Simulation summary

EtOH adsorbed on β-Si3N4(0001) with 6.0 OH and 6.0 NH per nm² (coverage 0.67 per nm², intact) was studied in ωB97M-V//r2SCAN+rVV10 (remark: not checked against measurements; the surface is metastable, as it has a lower form), where its adsorption energy (negative if bound) equals -0.76 eV. Within r2SCAN+rVV10, H2O adsorbed on fluorinated bixbyite Y2O3(111) with 9.3 F per nm² (coverage 0.52 per nm², intact) (remark: not checked against measurements; one of several forms of this termination) is found to have an adsorption energy (negative if bound) of -0.88 eV. Within rev-vdW-DF2, SiH3CH3 adsorbed on the Cu(111) surface (remark: this method missed its lab check) is found to have an adsorption energy E_ads (negative = bound) of -0.39 eV and a formation energy relative to CH4(g), SiH4(g) and H2(g) of -0.15 eV. (dimethylamino)trimethylsilane adsorbed on clean Co(0001) (coverage 1.19 per nm², intact) was studied in rev-vdW-DF2 (remark: the same calculation in r2SCAN+rVV10 missed its lab check), where its adsorption energy (negative if bound) equals -0.86 eV. Within RPBE-D3//r2SCAN+rVV10, SiPh(OMe)3 adsorbed on dried amorphous SiO2, with strained, exposed Si and 1.4 free OH per nm² (coverage 0.69 per nm², intact) (remark: the same calculation in r2SCAN+rVV10 missed its lab check; one small patch, and a learned potential made the glass; the surface is metastable, as it has a lower form; at best metastable, as a reacted form is lower in r2SCAN+rVV10) is found to have an adsorption energy (negative if bound) of -1.51 eV. the SiBr2I2 adsorbate on the Si termination of HfSi(210) (axis convention b < c < a) was studied in rev-vdW-DF2 (remark: this method missed its lab check; an adsorbate has partly split; some starts fell apart, so it may be short-lived), where its adsorption energy E_ads (negative = bound) equals -3.22 eV and its formation energy relative to HBr(g), SiH4(g), HI(g) and H2(g) equals -6.04 eV. Within rev-vdW-DF2, CH3CH2I adsorbed on Ir(111) precovered with 1.9 hfac per nm² (1.61 nm² cell, hfac: hexafluoroacetylacetonate) (remark: this method missed its lab check on clean surfaces) is found to have an adsorption energy E_ads (negative = bound) of -1.24 eV. Within RPBE-D3//r2SCAN+rVV10, trimethyl(pyrrolidino)silane adsorbed on amorphous HfO2 with 6.7 OH per nm² (coverage 0.84 per nm², intact) (remark: not checked against measurements; one small patch, and a learned potential made the glass) is found to have an adsorption energy (negative if bound) of -1.18 eV. Within RPBE-D3//r2SCAN+rVV10, tBuOH adsorbed on bare anatase TiO2(101) (coverage 0.86 per nm², intact) is found to have an adsorption energy (negative if bound) of -1.07 eV. HCl/Al(111), clean surface (coverage 0.91 per nm², intact) was studied in r2SCAN+rVV10 (remark: this method missed its lab check; at best metastable, as a reacted form is lower in r2SCAN+rVV10), where its adsorption energy (negative if bound) equals -0.19 eV. Within ωB97M-V//r2SCAN+rVV10, SF6 adsorbed on F-terminated Si(100)-(2×1) with one F per dimer atom (coverage 0.85 per nm², intact) (remark: not checked against measurements; at best metastable, as a reacted form is lower in r2SCAN+rVV10) is found to have an adsorption energy (negative if bound) of -0.28 eV. Within RPBE-D3//r2SCAN+rVV10, Ti(NMe2)4 adsorbed on fluorinated monoclinic ZrO2(-111), with 18.0 F per nm² (coverage 0.75 per nm², intact) (remark: not checked against measurements; the surface is metastable, as it has a lower form; a bond of the surface opens) is found to have an adsorption energy (negative if bound) of -0.77 eV.